- NaLuO2 in C2: r2SCAN meta-GGA static permittivity that screens a point charge 15.5
- Li4OsH6 in R-3c: r2SCAN meta-GGA static permittivity that screens a point charge 11.2
- Cs2CaH4 in I4/mmm: r2SCAN+rVV10 static permittivity that screens a point charge 7.5